{"compound": "a-InGaZnO4 cooled at a rate of 3 × 10¹² K/s", "system": "O atom (bonded to 1 In and 3 Zn; 3.98 Å from the defect) at interstitial H (charge -1; as a hydroxyl; nearest metals Ga at 2.4 Å, Zn at 2.5 Å, Zn at 2.9 Å, Zn at 2.9 Å and Ga at 3.1 Å)", "method": "HSE06 on r²SCAN geometries", "remark": "such values missed their lab check; a learned potential made the glass; metals trap two of the electrons, and in HSE06 such forms are almost never as stable as charge +1", "oxygen-17 quadrupolar coupling C_Q [MHz]": 2.28}
{"compound": "amorphous SiO2 bearing 4.1 fluorine atoms per square nanometer", "system": "HfCl4 adsorbed, 1.45 nm² cell", "method": "r²SCAN+rVV10", "remark": "one patch of a glass that a learned potential made; the slab has a lower form", "d(Hf_ads–F_surf), shortest [Å]": 2.68, "net Bader charge of the adsorbed molecule [e]": 0.04}